DFT results

Task: estimate the DFT-HSE06 result for cubic SnO₂ in Fd3̄m, #227.
Answer: calculated band gap 3.7 eV
Experiment gives SnO2 (P42/mnm) a band gap of 3.54 eV.

Task: estimate the HSE03 result for trigonal AlIn₂B₃P₃Sb₃ in P31m, #157.
Answer: volume per atom 21 Å³/atom

Task: estimate the SevenNet-0 (machine-learned potential) result for a S dopant on an O site in orthorhombic La₅Si₃O in Fmmm, #69 (1/4 substitution).
Answer: substitution energy E_sub 2.8 eV

Task: estimate the DFT-HSE06 result for the (010) orthorhombic CrRh₂ surface in Cmcm, #63 (13.7 Å thick).
Answer: density of states within about 0.2 eV of the Fermi energy 0.856 states/eV per atom

Task: estimate the DFT (LDA) result for a sheet of Pt2Se3Te in P21/m (2 layers).
Answer: E_vac − E_F 5.1 eV

Q: What does DFT-HSE06 give for Si substituting for Ir in MoIr3 in P63/mmc (1 in 18)?
A: The substitution energy E_sub is 0.5 eV.

Q: What does rVV10 give for a 2D form of monoclinic Hf₅S₆Se₄ in C2/m, #12 (2 layers thick)?
A: The ionization potential (IP) is 6.0 eV.

Q: What does DFT (LDA) give for a Te dopant on a S site (site 6 of 6) in monoclinic HfTiS₃Se in Cm, #8 (1/18 substitution) (remark: doubtful: it includes the strain energy of another functional's geometry)?
A: The substitution energy E_sub is 1.2 eV.